Simulation summary

amorphous Ga-Zn oxide (Ga:Zn = 1:5), Zn atom (bonded to 3 O; to 4 O without the defect; 1.61 Å from the defect) at an O vacancy (charge 0; the missing O was bonded to 4 Zn; nearest metals Zn at 1.6 Å, Zn at 1.7 Å, Zn at 1.7 Å, Zn at 2.0 Å and Zn at 3.1 Å) by HSE06 on r2SCAN geometries (remark: such values missed their lab check; a learned potential made the glass) → quadrupole coupling C_Q of ⁶⁷Zn 29.2 MHz
amorphous In-Ga-Zn oxide (In:Ga:Zn = 1:1:2), Zn atom (bonded to 4 O at 1.90 to 2.07 Å), defect-free, quenched sample 8 by HSE06 on r2SCAN geometries (remark: such values missed their lab check; a learned potential made the glass) → quadrupole coupling C_Q of ⁶⁷Zn 23.8 MHz
amorphous In-Zn-O with In:Zn = 1:3, Zn atom (bonded to 4 O; 3.49 Å from the defect) at an O vacancy holding one H (charge +1; as H on metal; the missing O was bonded to 4 Zn; nearest metals Zn at 1.9 Å, Zn at 2.0 Å, Zn at 2.1 Å, Zn at 2.7 Å and Zn at 3.4 Å) by LAK on r2SCAN geometries (remark: such values missed their lab check; a learned potential made the glass) → quadrupole coupling C_Q of ⁶⁷Zn -19.7 MHz
amorphous Ga-Zn-O with Ga:Zn = 5:1, Zn atom (bonded to 5 O; 3.65 Å from the defect) at interstitial H (charge +1; as a hydroxyl; nearest metals Ga at 2.4 Å, Ga at 2.5 Å, Ga at 2.9 Å, Ga at 3.0 Å and Ga at 3.0 Å) by DFT (r2SCAN) (remark: such values missed their lab check; a learned potential made the glass) → quadrupole coupling C_Q of ⁶⁷Zn -11.1 MHz, field-gradient asymmetry η 0.78
amorphous Ga-Zn oxide (Ga:Zn = 2:1), Zn atom (bonded to 3 O and 1 H; to 4 O without the defect; 1.97 Å from the defect) at an O vacancy holding two H (charge 0; as two H on metals; the missing O was bonded to 2 Ga and 1 Zn; nearest metals Ga at 2.0 Å, Zn at 2.0 Å, Ga at 2.3 Å, Ga at 3.2 Å and Ga at 3.2 Å) by DFT (r2SCAN) (remark: such values missed their lab check; a learned potential made the glass) → quadrupole coupling C_Q of ⁶⁷Zn 35.5 MHz, field-gradient asymmetry η 0.39
amorphous In-Zn-O with In:Zn = 1:5, Zn atom (with a share of the trapped electrons; neighbours O at 1.97, 2.04 and 2.16 Å; nearest metal In at 2.61 Å; 3.68 Å from the defect) at an O vacancy holding one H (charge -1; as H on metal; the missing O was bonded to 2 In and 2 Zn; nearest metals Zn at 1.8 Å, In at 2.3 Å, In at 2.4 Å, Zn at 2.7 Å and Zn at 3.6 Å) by DFT (r2SCAN) (remark: such values missed their lab check; a learned potential made the glass; it may ionize in a larger cell; metals trap two of the electrons, and in HSE06 such forms are almost never as stable as charge +1; the sign means little, as η is near 1) → quadrupole coupling C_Q of ⁶⁷Zn -12.5 MHz, field-gradient asymmetry η 0.87
InGaZnO4 (amorphous, quench rate = 3 K/ps), Zn atom (bonded to 4 O at 1.92 to 2.04 Å), defect-free, quenched sample 6 by HSE06 on r2SCAN geometries (remark: such values missed their lab check; a learned potential made the glass) → quadrupole coupling C_Q of ⁶⁷Zn 17.3 MHz
amorphous 2:1:3 indium-gallium-zinc oxide, Zn atom (bonded to 4 O; 2.45 Å from the defect) at interstitial H (charge +1; as a hydroxyl; nearest metals Zn at 2.4 Å, In at 2.7 Å, In at 2.7 Å, Zn at 2.9 Å and Zn at 3.0 Å) by LAK on r2SCAN geometries (remark: such values missed their lab check; a learned potential made the glass) → quadrupole coupling C_Q of ⁶⁷Zn -23.1 MHz
amorphous Ga-Zn-O with Ga:Zn = 1:2, Zn atom (with a share of the trapped electrons; neighbours O at 1.97, 2.06 and 2.23 Å; nearest metal Ga at 2.57 Å; 3.48 Å from the defect) at an O vacancy holding one H (charge -1; as H on metal; the missing O was bonded to 1 Ga and 3 Zn; nearest metals Zn at 1.8 Å, Zn at 1.9 Å, Ga at 2.3 Å, Zn at 2.4 Å and Zn at 3.3 Å) by DFT (r2SCAN) (remark: such values missed their lab check; a learned potential made the glass; metals trap two of the electrons, and in HSE06 such forms are almost never as stable as charge +1; includes a lasting rearrangement of the glass; the sign means little, as η is near 1) → quadrupole coupling C_Q of ⁶⁷Zn 21.1 MHz, field-gradient asymmetry η 0.95
amorphous 1:3:2 indium-gallium-zinc oxide, Zn atom (bonded to 5 O; 3.90 Å from the defect) at an O vacancy with one H 3.6 Å away (charge -1; as H on metal; the missing O was bonded to 1 Ga and 3 Zn; the metals nearest to the vacant site are Zn at 1.2 Å, Ga at 1.6 Å, Zn at 2.4 Å, Ga at 3.0 Å and Ga at 3.5 Å) by DFT (r2SCAN) (remark: such values missed their lab check; a learned potential made the glass; metals trap two of the electrons, and in HSE06 such forms are almost never as stable as charge +1) → quadrupole coupling C_Q of ⁶⁷Zn 28.2 MHz, field-gradient asymmetry η 0.56
amorphous 1:3:6 indium-gallium-zinc oxide, Zn atom (bonded to 4 O; 3.64 Å from the defect) at an O vacancy (charge +2; the missing O was bonded to 1 Ga and 3 Zn; nearest metals Zn at 1.7 Å, Ga at 2.3 Å, Ga at 2.6 Å, Zn at 2.8 Å and Zn at 2.8 Å) by HSE06 on r2SCAN geometries (remark: such values missed their lab check; a learned potential made the glass; includes a lasting rearrangement of the glass; the sign means little, as η is near 1) → quadrupole coupling C_Q of ⁶⁷Zn 30.8 MHz
amorphous 2:3:1 indium-gallium-zinc oxide, Zn atom (bonded to 5 O; 3.09 Å from the defect) at an O vacancy holding one H (charge -1; as H on metal; the missing O was bonded to 1 In, 2 Ga and 1 Zn; nearest metals Zn at 1.6 Å, Ga at 2.0 Å, Ga at 2.1 Å, In at 2.5 Å and Ga at 2.9 Å) by DFT (r2SCAN) (remark: such values missed their lab check; a learned potential made the glass; it may ionize in a larger cell; metals trap two of the electrons, and in HSE06 such forms are almost never as stable as charge +1) → quadrupole coupling C_Q of ⁶⁷Zn 22.4 MHz, field-gradient asymmetry η 0.36
amorphous 2:1:2 indium-gallium-zinc oxide, Zn atom (bonded to 5 O; 3.73 Å from the defect) at interstitial H (charge -1; as H on metal; nearest metals Zn at 1.6 Å, In at 1.9 Å, Ga at 3.4 Å, Zn at 3.5 Å and Zn at 3.5 Å) by DFT (r2SCAN) (remark: such values missed their lab check; a learned potential made the glass; usually not the lowest form at this charge) → quadrupole coupling C_Q of ⁶⁷Zn 13.7 MHz, field-gradient asymmetry η 0.63
amorphous 3:2:1 indium-gallium-zinc oxide, Zn atom (bonded to 4 O; 3.71 Å from the defect) at interstitial H (charge +1; as a hydroxyl; nearest metals In at 2.6 Å, In at 2.6 Å, Ga at 2.6 Å, Ga at 2.7 Å and In at 3.0 Å) by HSE06 on r2SCAN geometries (remark: such values missed their lab check; a learned potential made the glass) → quadrupole coupling C_Q of ⁶⁷Zn 18.0 MHz
amorphous In-Zn oxide (In:Zn = 5:1), Zn atom (bonded to 4 O at 1.91 to 2.01 Å), defect-free, quenched sample 5 by HSE06 on r2SCAN geometries (remark: such values missed their lab check; a learned potential made the glass) → quadrupole coupling C_Q of ⁶⁷Zn -21.1 MHz
amorphous 10:1:1 indium-gallium-zinc oxide, Zn atom (bonded to 4 O; 3.59 Å from the defect) at an O vacancy holding one H (charge -1; as H on metal; the missing O was bonded to 2 In and 1 Ga; nearest metals In at 1.6 Å, In at 2.1 Å, Ga at 2.4 Å, Zn at 3.6 Å and In at 3.9 Å) by LAK on r2SCAN geometries (remark: such values missed their lab check; a learned potential made the glass; it may ionize in a larger cell; metals trap two of the electrons, and in HSE06 such forms are almost never as stable as charge +1) → quadrupole coupling C_Q of ⁶⁷Zn -26.5 MHz